Calculated properties

- BuSH adsorbed on Si0.5Ge0.5(100)-(2×1), with one H on each dimer atom, coverage 0.82 per nm², intact: r2SCAN+rVV10 (remark: one random arrangement of the alloy) substrate deformation energy E_def,sub 0.01 eV, adsorbate deformation energy 0.01 eV, interaction energy of adsorbate and substrate frozen in their adsorbed geometries -0.42 eV, dispersion component of the adsorption energy from the nonlocal correlation functional -0.27 eV
- Ru(0001) with adsorbed CCH2CH2CH(O)CHC: optB88-vdW//rev-vdW-DF2 (remark: the same calculation in rev-vdW-DF2 missed its lab check) energy of formation from CH4(g), H2O(g) and H2(g) 4.54 eV
- bilayer of α-In2Se3-type Ga2S3 (fourfold side down) in AbBcA BaAcB stacking, stacking notation starts at the bottom, capitals mark anions: rev-vdW-DF2 (remark: not checked against measurements; sensitive to the choice of valence shells) vdW gap d_vdW (atomic plane to atomic plane) 3.096 Å
- low-density a-InGaZnO4 (ρ = 5.53 g/cm³), O atom (bonded to 3 In and 1 Zn; 2.59 Å from the defect) at an O vacancy holding two H (charge +2; as one H on metal and a hydroxyl; the missing O was bonded to 4 In; nearest metals In at 2.3 Å, In at 2.3 Å, In at 2.3 Å, In at 2.6 Å and Ga at 3.6 Å): DFT-r2SCAN (remark: not checked against measurements; a learned potential made the glass; without the cell's charged background, about 0.2 eV higher per unit of positive charge; with the core hole its sign may differ) initial-state O 1s core-level shift (CLS) from the mean O binding energy in the defect-free film 0.50 eV, ΔEB(O 1s, initial state) with respect to the same site in the defect-free cell 0.41 eV
- V_O-2H complex in a-GaZnO with Ga:Zn = 2:1, site average, EF at the conduction-band edge, referenced to ½O2 and ½H2: DFT-r2SCAN (remark: a learned potential made the glass; not checked against measurements) defect formation energy E^f[X^q] for q = +2 3.85 eV, defect formation energy E^f[X^q] for q = 0 4.20 eV
- pseudomorphic V on Au(111), 1 monolayer: r2SCAN+rVV10 work function (WF) 4.63 eV, shortest interfacial bond length to substrate Au 2.74 Å, q_Bader per atom (first layer) 0.46 e, layer-resolved Hirshfeld spin moment per atom of the top layer, absolute value 2.87 Bohr magnetons, d-band center (εd) of the topmost layer relative to EF 0.67 eV
- adsorbate-free Rh(111), surface Rh atom (bonded to 9 Rh, and to Cl and Ti of the adsorbate; 0.1 Å above the adsorbate-free surface's top heavy atom; one of 2 alike) beside the adsorbed product of the step TiCl4 → TiCl3* + Cl*, θ = 1.01 nm⁻²: r2SCAN+rVV10 (remark: the product may have lower forms) shortest Rh-Rh bond distance 2.65 Å, Rh-Rh bond length (max) 2.77 Å, r(Rh_surf–Cl_ads) 2.44 Å, r(Rh_surf–Ti_ads) 2.87 Å
- gas-phase electron–IrF3Cl collision process yielding the IrF2Cl⁺ fragment ion, a neutral F atom and 2 free electrons: r2SCAN-D4//ωB97X-D3(BJ) (remark: not checked against measurements; a ground state's spin is unsure) thermochemical threshold at 0 K 14.01 eV
- amorphous Si3N4 slab bearing 4.3 NH2 and 4.3 NH per square nanometer of surface, etch step (*N)3Si(NH2) + HF(g) + H2O(g) → (*N)3SiF + H2O(g) + NH3(g) (HF replacing NH2, with H2O as the proton's relay), at the silicon atom originally bound to nitrogen at 1.73, 1.73, 1.79 and 1.79 Å, with the 1.73 Å bond being cleaved, 1.16 nm² slab model: r2SCAN+rVV10 (remark: one patch of a glass that a learned potential made; one site of one small amorphous model; the surface is metastable, as it has a lower form) energy of the highest occupied state of the initial slab, referenced to vacuum -4.52 eV, E_LUMO (slab, before reaction, vs. vacuum) -0.78 eV
- dissociation of adsorbed NH3 into adsorbed NH2 and H on Ni/Si-terminated NiSi(010) (b < a < c setting): RPBE//rev-vdW-DF2 activation energy from the adsorbed reactant 0.65 eV, Ea,app (from the gas-phase reactant) 0.04 eV
- rutile GeO2 (P42/mnm), vacancy of Ge next to interstitial H, in its lowest form at each charge: HSEsol (remark: not checked against measurements) minimum principal component of the elastic dipole tensor, charge state -3, Fermi level at the valence band maximum (positive for expansion) 3.1 eV, intermediate principal value of the elastic dipole tensor (positive = expansive) for charge state -3, Fermi level at the VBM 12.2 eV, maximum eigenvalue of the elastic dipole tensor Pij for q = -3 and EF = E_VBM (positive = expansive) 14.1 eV
- cubic barium palladium silicide BaPdSi (P2_13, No. 198), geometry optimized at the r²SCAN level: r2SCAN + Boltzmann transport with a constant mean free path (remark: this method missed its lab check) 295 K Hall concentration (unsigned, from the mean Hall coefficient) 0.417 ×10²² cm⁻³, μ_Hall/ℓ (T = 295 K, MFP ℓ in nm) 3.25 cm²/Vs
- reaction SiClI2* → SiClI* + I* on Ru/Si-terminated CsCl-type RuSi(110): RPBE//rev-vdW-DF2 (remark: not checked against measurements) reaction energy E_rxn, non-interacting separate adsorbates -0.05 eV
- Mo(NtBu)2(NMe2)2 adsorbed on hydroxylated monoclinic HfO2(-111), with 2.3 terminal OH and 2.3 bridging OH per nm², molecular adsorbate, areal density 0.57 nm⁻²: RPBE-D3//r2SCAN+rVV10 (remark: not checked against measurements) energy of adsorption, negative when adsorption is favorable -1.53 eV
- Si-N bond breaking by F⁻(aq) in SiCN modeled as a Si(CH3)2(NH2)-NHSiH3 cluster, explicit solvation by 3 further H2O, 1 mol dm⁻³ etchant, by an associative mechanism: ωB97M-V/SMD//B3LYP-D4 (remark: this method missed its lab check; ωB97M-V's Si-N barriers are far below those from measured etch rates) electronic part (gas phase) of the Gibbs activation barrier at 25 °C -20.6 kJ/mol, continuum solvation component of the Gibbs free energy barrier at 25 °C 47.4 kJ/mol, zero-point energy contribution to the Gibbs free energy of activation at 25 °C 6.9 kJ/mol, thermal enthalpy correction to ΔG‡ (excluding ZPE) at 25 °C -6.6 kJ/mol, entropy correction (-TΔS) to the Gibbs activation energy at 25 °C 70.4 kJ/mol
- adsorbed GeH4 on a bare monoclinic ZrO2 (-111) surface, molecular adsorbate, areal density 0.75 nm⁻²: r2SCAN+rVV10 closest bonding distance of adsorbate H to surface Zr 2.49 Å, largest-magnitude change in Ge-H bond length on adsorption (signed) 0.015 Å
- adsorbed layer of Br atoms on N/Ti-terminated TiN(100), 1.07 nm² surface supercell: rev-vdW-DF2 work function at a coverage of 11.2 per nm² 5.33 eV, average Bader charge per adsorbate at a coverage of 11.2 nm⁻² -0.37 e
- pair of neutral Ne and Re atoms in vacuum, lowest state found, referenced to the free atoms: scalar-relativistic CCSD(T) (remark: not checked against measurements; lacks spin-orbit coupling, which matters here) interatomic potential energy U(r) at r = 1.5 Å 10.19 eV, interatomic potential energy U(r) at r = 1.6 Å 7.187 eV, interatomic potential energy U(r) at r = 1.8 Å 3.460 eV, interatomic potential energy U(r) at r = 2 Å 1.818 eV, interatomic potential energy U(r) at r = 2.2 Å 1.017 eV, interatomic potential energy U(r) at r = 2.4 Å 0.581 eV
- pair of neutral Rb and I atoms in vacuum, lowest state found, referenced to the free atoms: scalar-relativistic Hartree-Fock (remark: not checked against measurements) interatomic potential energy U(r) at r = 2.2 Å 3.921 eV, interatomic potential energy U(r) at r = 2.4 Å 0.683 eV, interatomic potential energy U(r) at r = 2.6 Å -1.120 eV
- aqueous cleavage of the Ge-S bond of Ge(OH)3-SGeH3 (a cluster model of sulfur-passivated germanium) by HF2⁻, explicit solvation by 3 further H2O, 1 mol dm⁻³ etchant, by an associative mechanism: r2SCAN-D4/SMD//B3LYP-D4 (remark: this method missed its lab check; the change with temperature is unreliable) log10 of the pseudo-first-order Eyring rate constant per bond in s⁻¹ at 80 °C and 1 mol/L etchant 3.8
- (101) surface of α-cristobalite SiO2 with a single-silanol density of 4.9 nm⁻², N atom (in C11H24N3Zr; bonded to H, 2 C and Zr; donating an H bond to O) of reacted ZrCp(NMe2)3 (turned into C11H24N3Zr (with H from the slab, on O)), θ = 0.61 nm⁻²: r2SCAN on r2SCAN+rVV10 geometries (remark: other products may be lower) Q_Bader of N (ground state) -1.20 e, Q_Bader of N (final state, incl. core-hole charge) -1.19 e, ΔN_Bader of the adsorbate (core-hole state minus ground state, overestimates charge transfer) 0.07
- sapphire (Al2O3), scandium substituting for aluminum, uncharged defects at 1E20/cm3, mean over crystal directions: r2SCAN + T-matrix and Boltzmann transport (remark: this method missed its lab check) κ_lat at room temperature with boundary scattering (L = 20 nm) 12.0 W/(m·K), κ_lat at room temperature with boundary scattering (L = 100 nm) 19.6 W/(m·K), κ_lat at room temperature with boundary scattering (L = 1000 nm) 28.9 W/(m·K)
- gaseous CH2ClBr, name: bromochloromethane: ωB97M-V//ωB97X-D3(BJ) contribution of carbon 2p atomic orbitals to the molecular orbital holding the excess electron in the dissociated anion 83 %, contribution of chlorine 3p atomic orbitals to the molecular orbital holding the excess electron in the dissociated anion 14 %, RMS orbital radius r_rms of the additional electron in the fragmented negative ion 1.3 Å
- interstitial H in the near-interface region of the Al2O3/GaN(0001) system, 0.8 Å into the GaN from interface 2, the N face, (000-1), of GaN against Al2O3, bonded to 1 N at charge +1, bonded to 3 Al at charge -1, Fermi level at the VBM of GaN, against H2 molecules: HISS (remark: one site in one model; its depth differs with its charge; not checked against measurements) E^f (q = -1) 4.34 eV
- intermediate of the gas-phase reaction Al(CH3CH(CH3)O)(CH3)2 + Si(OH)3(Si(OH)3) → Al(Si(OH)3)(CH3)2 + Si(OH)3(OCH(CH3)2), singlet, whose only reacting bonds are the old Al-O and the new Si-O; second reactant: a molecular model of an oxygen vacancy, which is an Si-Si bond; surface modeled: silica: r2SCAN-D4//ωB97X-D3(BJ) (remark: not checked against measurements) enthalpy minus the summed enthalpies of the isolated reactants, all at 298 K -72.9 kJ/mol
- diamond cubic Si, gallium-vacancy complex (Ga_Si–V_Si), Q = 0, S = 1/2, point group ~Cs: PBEsol on HSE06 geometries total net spin on gallium atoms 0.01 electrons, total net spin on silicon atoms 0.99 electrons
- cyclo[CH2CH2CH2CH2CH2CH]* → cyclo[CH2CH2CH2CH2CHCH]* + H* on Mo(110): harmonic transition-state theory on RPBE//rev-vdW-DF2 lg(k_fwd/s⁻¹) at 200 °C 9.1, lg(k_fwd/s⁻¹) at 300 °C 9.7, lg(k_fwd/s⁻¹) at 400 °C 10.2, log10 of the reverse rate constant in s⁻¹ at 300 °C, per site at unit coverages 5.2
- w-AlN, nitrogen on the aluminum site, charge 0, atom: N with 3 Al at 1.80 to 1.81 Å, 3.1 Å from the defect: HSE06 ΔSCF on r2SCAN geometries (remark: such values missed their lab check) ΔEB(N 1s) relative to the perfect crystal -1.73 eV
- aqueous cleavage of the Ge-Si bond of Ge(OSiH3)(SiH3)2-SiH3 (a cluster model of SiGe under its native oxide) by HF, 3 additional explicit water molecules, 1 M etchant, direct pathway without adduct formation: ωB97M-V/SMD//B3LYP-D4 (remark: this method missed its lab check; the change with temperature is unreliable; ωB97M-V's barriers for Ge and SiGe are far above those from measured etch rates) ΔG‡ at 80 °C (maximum rise in G from the reactants or any prior minimum) 162.9 kJ/mol, log10 of the pseudo-first-order Eyring rate constant per bond in s⁻¹ at 80 °C and 1 mol/L etchant -11.2
- gas-phase dissociative attachment (e + Y(SH)2 → SH + Y(SH)⁻): r2SCAN-D4//ωB97X-D3(BJ) (remark: not checked against measurements) thermochemical threshold at 0 K 2.97 eV
- gas-phase ligand-exchange reaction TaI5 + AlH3 → TaHI4 + AlH2I: ωB97X-D3(BJ) Ta–H internuclear separation for the new bond in the first-listed product 1.72 Å, MBO of the newly formed Ta–H bond in product 1 0.93, partial atomic charge (Hirshfeld) on Ta in product 1 0.34 e, length of the new aluminum–iodine bond in the second reaction product 2.45 Å, Mayer bond order of the new Al-I bond in the second product 1.20, net charge on Al in the second product from Hirshfeld population analysis 0.46 e
- Zr-alloyed BaTiO3 perovskite with 3 Zr on the Ti sublattice per 8 formula units, single SQS, zero stress, space group Cm: DD-PBE0 on r2SCAN+rVV10 geometries (remark: not checked against measurements) calculated Eg 4.3 eV